Computed values

crystal	symmetry	system	theory	result
Pd5GeSb	P63cm	-	r2SCAN meta-GGA	mass density 10.74 g/cm^3; energy relative to competing phases 33 meV atom⁻¹; cohesive energy 4.28 eV atom⁻¹; DOS at the Fermi level 0.48 per eV per atom
Ti2VO4 (titanium vanadium oxide)	C2/m	-	r²SCAN+U	net magnetization 0.00 μB/atom
Y3IrO (yttrium iridium oxide)	Cmcm	-	vdW-DF-cx	net magnetization 0.00 μB/atom
K-Au compound KAu5	P6/mmm	-	r2SCAN meta-GGA	bulk modulus B 92 GPa
HgGa2GeAs4	I-42m	-	HSE06 hybrid DFT	calculated band gap 0.55 eV
ZnSiAsP	Cc	carriers: electrons	PBEsol, with the gap widened to HSE06's	optical dielectric constant ε_∞ with the gap opened to match HSE06 10.2; static permittivity ε_s (HSE06-corrected band gap) 11.9
CdInPSe	R3m	-	r²SCAN+rVV10	a-axis lattice thermal conductivity at 300 K (r2SCAN, phonon BTE) 10.16 W/(m K); b-axis lattice thermal conductivity at 300 K from the Boltzmann transport equation with r2SCAN 10.16 W/(m K); c-axis lattice thermal conductivity at 300 K from the Boltzmann transport equation with r2SCAN 8.70 W/(m K); r2SCAN BTE mean free path Λ_50 at 50% thermal conductivity accumulation at 300 K 130.9 nm; r2SCAN-BTE orientationally averaged lattice thermal conductivity at 300 K in the isotopically pure limit 9.83 W/(m K); four-phonon contribution to the total scattering rate of heat-carrying phonons at 300 K (BTE, r2SCAN) 22.9 %
V6RhSi	Pm-3	-	r2SCAN meta-GGA	volume per atom 13.1 Å³/atom